DFT-r2SCAN run on Fe₃Mn in #221 (remark: doubtful) finished: isotropic aggregate V_P = 7.640 km s⁻¹, aggregate shear-wave velocity V_S = 4.243 km s⁻¹, Debye temperature from elastic constants = 652.1 K